Calculated properties

Y-Pd compound YPd$_{7}$ (space group Fm$\bar{3}$m), neutral H at an interstitial site ($\mathrm{H_{i}}$), 32-atom supercell by HSE12s (remark: doubtful) → density of states within about 0.4 eV of the Fermi level 0.648 states/eV per atom
ordered ScCo$_{2}$Mg$_{0.5}$Zn$_{0.5}$ (space group Amm2) by BEEF-vdW → volume 14.0 Å³ per atom
La-Pt-Al compound La$_{2}$PtAl (space group R3m), (11$\bar{2}$0) face, d$_{slab}$ = 13.6 Å by r²SCAN → mean distance to the nearest neighbour 2.801 Å, distance between the film's outermost nuclei 11.76 Å, shortest distance between two atoms 2.524 Å
Y$_{8}$As$_{4}$P$_{3}$S (space group R$\bar{3}$m), neutral vacant Y site ($\mathrm{Va_{Y}}$) (next to 3 As, 2 P and 1 S), 32-atom supercell by GGA-PBEsol → density of states within about 0.4 eV of the Fermi level 0.243 states/eV per atom
Mn-Co-Al compound MnCo$_{2}$Al (space group Fm$\bar{3}$m), (110) face, d$_{slab}$ = 8.0 Å by HSE06 → density of states within about 0.2 eV of the Fermi level 0.231 states/eV per atom, spin polarisation near the Fermi level 30.96 %, largest spin moment on one atom 3.906 μB
NbW2Mo4 (space group Fmmm), (110) surface, 3.9 Å film by r2SCAN+SOC → density of states within about 0.2 eV of the Fermi level 0.923 states/eV per atom
MgMoF$_{6}$ (magnesium molybdenum fluoride) (space group R$\bar{3}$), In incorporated on the Mo sublattice ($\mathrm{In_{Mo}}$), 1 of 4 replaced by GGA-PBEsol → lattice constant a 5.587 Å, lattice constant c 13.71 Å, mean distance from the doped site to its 6 nearest neighbours 2.069 Å, change in volume per atom 1.959 %
Cs2PtBi2 (space group Cmcm) by PET-OMat-S (machine-learned potential) → energy of formation -0.34 eV per atom
Sc-Zr-In compound ScZrIn (space group P6$_{3}$/mmc), (10$\bar{1}$0) face, d$_{slab}$ = 13.0 Å by HSEsol+SOC (remark: doubtful: it includes the strain energy of another functional's geometry) → surface energy 1.59 J/m²
NbTi3O8 (space group Pmm2), neutral Nb-on-Ti antisite (site 1 of 3), 24-atom cell, from the pure elements by PET-MAD-S 1.6 (machine-learned potential) → defect formation energy 2.35 eV
MgHgPbSiP$_{4}$ (space group I$\bar{4}$) by r²SCAN → volume 23.7 Å³ per atom
delafossite copper gallium oxide (space group R$\bar{3}$m), Nb incorporated on the Ga sublattice ($\mathrm{Nb_{Ga}}$), Nb doping level: 14.3% by MS1 (remark: doubtful: differences from other cells or methods may come from unequal k-meshes, smearings or other settings) → largest spin moment on one atom 1.313 μB
Sr-Au-Zn compound SrAu$_{5}$Zn (space group I$\bar{4}$m2) by GGA-PBEsol → elastic constant C33 216.9 GPa, elastic constant C44 26.75 GPa, Poisson's ratio (Hill average) 0.384, longitudinal speed of sound in a polycrystal 3.377 km/s, transverse speed of sound in a polycrystal 1.468 km/s, elastic Debye temperature 184.2 K
cesium magnesium iodide (space group P6$_{3}$/mmc) by PET-OMAD-S (machine-learned potential) → volume 39.6 Å³ per atom
Mg-Y-Pt-Ga compound Mg$_{3}$Y$_{3}$PtGa$_{2}$ (space group P31m), neutral Y-on-Mg antisite ($\mathrm{Y_{Mg}}$), 27-atom supercell by r2SCAN+SOC → density of states within about 0.4 eV of the Fermi level 0.595 states/eV per atom
Ni2TeSe3 (space group R-3m), sheet, 2 layers by rVV10 → cleavage energy 0.57 J/m²
Lu-Fe-Al compound LuFe$_{4}$Al$_{8}$ (space group I4/mmm), neutral C at an interstitial site ($\mathrm{C_{i}}$), 26-atom supercell by optB88-vdW → density of states within about 0.4 eV of the Fermi level 0.547 states/eV per atom, spin polarisation near the Fermi level -20.57 %, net spin moment of the cell 8.252 μB, largest spin moment on one atom 1.316 μB
MgSn$_{3}$Zn$_{2}$O$_{6}$ (magnesium tin zinc oxide) (space group Pmm2), neutral vacant Sn site ($\mathrm{Va_{Sn}}$) (site 1 of 2), 24-atom supercell by r2SCAN+rVV10 → calculated widest gap near the Fermi level 0.954 eV, calculated gap between filled and empty levels 0.113 eV
CsAuCdSe2 (space group C2/m), neutral Au-on-Cd antisite, 30-atom cell, from the pure elements by mBEEF (remark: doubtful: it includes the strain energy of another functional's geometry) → defect formation energy 2.13 eV
TaVMo$_{2}$O$_{11}$ (tantalum vanadium molybdenum oxide) (space group R3m) by rev-vdW-DF2 → mean electron mass 0.80 electron masses
MnFeNi2 (space group P4/mmm), neutral H interstitial, 32-atom cell by LDA → density of states within about 0.4 eV of the Fermi level 1.144 states/eV per atom, net spin moment of the cell 0.001 μB, largest spin moment on one atom 2.801 μB
Nb14RuPt (space group Cmmm), neutral Nb vacancy (site 2 of 6), 32-atom cell, from the pure elements by MACE-MPA-0 (machine-learned potential) → defect formation energy 2.93 eV
SbVS$_{4}$ (space group P2/m) by r2SCAN+rVV10 → density of states within about 0.2 eV of the Fermi level 0.384 states/eV per atom
La-Ga-Al compound La$_{3}$Ga$_{3}$Al$_{8}$ (space group Immm), Si incorporated on the Ga sublattice ($\mathrm{Si_{Ga}}$) (10-fold site), 1 of 9 replaced by r²SCAN (remark: doubtful: it includes the strain energy of another functional's geometry) → substitution energy 0.47 eV
MgAg2Cu (space group Fm-3m) by GGA-PBEsol → bulk modulus 101 GPa
Y-Pd-Pt-Ag compound Y$_{6}$PdPtAg$_{4}$ (space group I4/mmm) by MACE-MPA-0 (machine-learned potential) → energy of formation -0.59 eV per atom
Ag$_{5}$Pb$_{2}$O$_{6}$ (silver lead oxide) (space group P$\bar{3}$1m), Cl incorporated on the O sublattice ($\mathrm{Cl_{O}}$), 1 of 12 replaced by revTPSS → density of states within about 0.4 eV of the Fermi level 0.095 states/eV per atom
ordered In$_{0.6}$Al$_{0.4}$P (space group C2/m), Zn incorporated on the Al sublattice ($\mathrm{Zn_{Al}}$), 1 of 6 replaced by vdW-DF2 (remark: doubtful: it includes the strain energy of another functional's geometry) → substitution energy 1.03 eV
barium hexafluorostannate (space group Fm$\bar{3}$m), (001) face, d$_{slab}$ = 9.1 Å by LDA → ionization potential 9.22 eV
Y-Ni-Zn compound YNi$_{2}$Zn (space group Pmma), (001) face, d$_{slab}$ = 19.6 Å by LDA → density of states within about 0.2 eV of the Fermi level 0.654 states/eV per atom
Ge$_{3}$C (space group Imm2) by LDA → energy of formation 0.44 eV per atom
CaO$_{4}$Cl$_{2}$, neutral vacant Ca site ($\mathrm{Va_{Ca}}$) in a sheet, pure-element reservoirs, 28-atom supercell by GGA-PBEsol → defect formation energy 8.11 eV